Simulation summary

compound & symmetry & system & method & remark & result & measured \\
\hline
MgZrPd & P-62m & - & PBEsol & - & formation energy -0.4 eV per atom & - \\
NaK$_{2}$GeOF$_{5}$ & I4mm & +0.75% biaxial strain in the (110) plane & HSE06 & - & theoretical band gap 5.3 eV & - \\
dithallium selenide & P$\bar{3}$m1 & - & PBEsol & - & density of states within about 0.2 eV of the Fermi level 0.077 states/eV per atom; shear modulus (Hill average) 10.32 GPa; Young's modulus (Hill average) 26.78 GPa; elastic constant C11 43.01 GPa; elastic constant C12 12.20 GPa; elastic constant C13 19.09 GPa & - \\
C$_{8}$H$_{10}$N$_{2}$O$_{3}$ & Cc & - & r2SCAN+D3(BJ) & - & lowest optical phonon at the zone centre (negative if imaginary) 47.89 cm⁻¹ & - \\
Co$_{3}$Ag$_{3}$Mo$_{2}$ & Amm2 & - & PBEsol & - & volume 14 Å³ per atom & - \\
MoReTaZrS$_{8}$ & Pmm2 & - & PBEsol & - & density of states within about 0.4 eV of the Fermi level 0.385 states/eV per atom & - \\
ordered Sn$_{0.5}$Si$_{0.5}$O$_{2}$ & P312 & +1.5% biaxial strain in the (0001) plane & PBEsol & doubtful & hole mass (harmonic mean over directions) 4.215 m_e & - \\
antimony(V) chloride & P2$_{1}$/c & - & PET-MAD-S 1.6+D3(BJ) (machine-learned potential) & without LO-TO splitting & highest zone-center phonon frequency 391 cm⁻¹ & - \\
TiFe4Ir & F-43m & - & HSE06 & doubtful & theoretical band gap 0.0 eV & - \\
ordered Zr$_{0.2}$Ti$_{0.8}$Se$_{2}$ & P$\bar{3}$m1 & - & PBEsol+DMFT & - & theoretical band gap 0.0 eV & - \\
ZnHf & P4/nmm & - & PBEsol & - & density of states within about 0.2 eV of the Fermi level 0.612 states/eV per atom; mean Fermi velocity 4.071 10⁵ m/s; shear modulus (Hill average) 56.36 GPa; Young's modulus (Hill average) 144.9 GPa; elastic constant C11 180.2 GPa; elastic constant C12 61.05 GPa & - \\
SnPbSeTe & Pmm2 & -1.2% biaxial strain in the (001) plane & r²SCAN & - & longest distance from Pb to its first shell of neighbours 3.282 Å; strain normal to the (001) plane 0.933 % & - \\
Sn$_{8}$Au$_{2}$NiCo & Cmmm & - & r²SCAN & - & volume 22 Å³ per atom & - \\
Np & P4/nmm & +3% biaxial strain in the (001) plane & AM05 & - & theoretical band gap 0.0 eV & unstrained Np (β, P4/nmm): band gap = 0 eV (metallic, no gap) \\
BaMg2AgSi & I4mm & - & PET-OMAD-S (machine-learned potential) & - & volume 24 Å³ per atom & - \\
SnSi6C2Ge5 & R3m & at 1.5 GPa & r²SCAN & - & density of states within about 0.4 eV of the Fermi level 0.058 states/eV per atom & - \\
Ga$_{2}$ZnLiSc$_{4}$ & P4/mmm & - & r²SCAN & - & density of states within about 0.2 eV of the Fermi level 0.613 states/eV per atom & - \\
CrNb$_{2}$HfC$_{4}$ & C2/m & - & PBEsol & - & lowest optical phonon at the zone centre (negative if imaginary) 114.5 cm⁻¹ & - \\
V2CrSi6 & C222 & - & PBEsol & - & density of states within about 0.2 eV of the Fermi level 0.583 states/eV per atom & - \\
SnMg$_{2}$K$_{4}$Si & Amm2 & - & HSE06 & - & mean electron effective mass 0.14 electron masses & - \\
CrIr2Ni9 & P4/mmm & - & PBEsol+SOC & - & net magnetic moment 0.2 μB per atom & - \\
RuSn2 & Fm-3m & - & HSE12s & - & bulk modulus 127 GPa & - \\
BAl$_{3}$PSb$_{3}$ & R3m & - & PET-OMAD-S (machine-learned potential) & - & shear modulus (Hill average) 16.46 GPa; Young's modulus (Hill average) 45.13 GPa; elastic constant C11 67.94 GPa; elastic constant C12 54.30 GPa; elastic constant C13 38.54 GPa; elastic constant C33 136.3 GPa & - \\
CaF2-type platinum dialuminide & - & - & EAM (force field) & - & elastic constant C11 132.5 GPa; elastic constant C12 112.3 GPa; elastic constant C44 -21.97 GPa & - \\